DFT results

Ni3CuSr2P4 (P-4m2) was studied in HSE06 (remark: doubtful: it includes the strain energy of another functional's geometry), where its ΔE_f equals -0.73 eV/atom.
Mo2ZrSe8 (P-3m1) was studied in LDA, where its ΔE_f equals -0.21 eV/atom.
MnTiSb (P4/nmm) was studied in LAK (remark: doubtful: it includes the strain energy of another functional's geometry), where its ΔE_f equals 0.02 eV/atom.
Within rev-vdW-DF2, Sn4Pd2Sc3 (P-6) is found to have a ΔE_f of -0.53 eV/atom.
BiHf (P63/mmc) was studied in PBEsol, where its ΔE_f equals -0.10 eV/atom.
NaCsPo (P4/nmm) was studied in vdW-DF-cx, where its ΔE_f equals -1.05 eV/atom.
Zn2Sn2TeSSe2 (P3m1) was studied in r2SCAN (remark: doubtful: it includes the strain energy of another functional's geometry), where its ΔE_f equals -0.43 eV/atom.
Within PBEsol, Ga2Co3B2 (Cmmm) is found to have a ΔE_f of -0.27 eV/atom.
HgCdMgS3 (C2221) was studied in PET-MAD-S 1.6+D3(BJ) (machine-learned potential), where its ΔE_f equals -0.94 eV/atom.
Within r2SCAN, Zn2Au3AgMg2Ba2 (C2) is found to have a ΔE_f of -0.46 eV/atom.
CdCa (Pnma) was studied in AM05 (remark: doubtful: it includes the strain energy of another functional's geometry), where its ΔE_f equals -0.28 eV/atom.
HgSn3Pb2Te6 (C2/m) was studied in vdW-DF-cx (remark: doubtful: it includes the strain energy of another functional's geometry), where its ΔE_f equals -0.31 eV/atom.